1. NaCoO₂(010) surface (Pmmn, no. 59), 8.6 Å thick layer: PET-OMat-S (machine-learned potential) surface energy 0.31 J/m²
2. In₂GaP₃(11-20) surface (P3m1, no. 156), 4.1 Å thick layer: MACE-MPA-0+D3(BJ) (machine-learned potential) surface energy 0.71 J/m²
3. LiFeAs(100) surface (P4/nmm, no. 129), 5.7 Å thick layer: revPBE (remark: doubtful: it includes the strain energy of another functional's geometry) surface energy 1.02 J/m²
4. TaNbC(11-20) surface (P3m1, no. 156), 4.7 Å thick layer: DFT-PBEsol surface energy 3.48 J/m²
5. GaAlN₂(11-20) surface (P3m1, no. 156), 6.3 Å thick layer: PET-OMat-S (machine-learned potential) surface energy 1.93 J/m²
6. IrMoO5 (Amm2), (010) surface, 9.8 Å film: DFT-r2SCAN (remark: doubtful: it includes the strain energy of another functional's geometry) surface energy 0.87 J/m²
7. ScAlO₃(11-20) surface (R3m, no. 160), 9.6 Å thick layer: rigid-ion Morse (force field) surface energy 1.85 J/m²
8. TaN (P-6m2), (11-20) surface, 4.4 Å film: PET-OMAD-S (machine-learned potential) surface energy 3.06 J/m²
9. In₃P₂Sb(100) surface (Imm2, no. 44), 8.6 Å thick layer: RPBE+D3 (remark: doubtful: it includes the strain energy of another functional's geometry) surface energy 0.58 J/m²
10. Ga2AlAs2Sb (Imm2), (010) surface, 6.2 Å film: SevenNet-0 (machine-learned potential) surface energy 0.48 J/m²
11. B2NP (R3m), (11-20) surface, 8.7 Å film: DFT-PBEsol surface energy 0.63 J/m²
12. GeS (R3m), (11-20) surface, 15.0 Å film: RPBE (remark: doubtful: it includes the strain energy of another functional's geometry) surface energy -0.05 J/m²
13. B3N2As (Imm2), (100) surface, 4.3 Å film: DFT-PBE surface energy 0.82 J/m²
14. CoPtNi(110) surface (I4mm, no. 107), 3.7 Å thick layer: DFT-r2SCAN (remark: doubtful: it includes the strain energy of another functional's geometry) surface energy 2.23 J/m²
15. fergusonite LaNbO₄(010) surface, 11.4 Å thick layer: DFT-PBE (remark: doubtful: it includes the strain energy of another functional's geometry) surface energy 0.88 J/m²
16. TiAg (P4/nmm), (100) surface, 7.1 Å film: DFT (LDA) surface energy 1.99 J/m²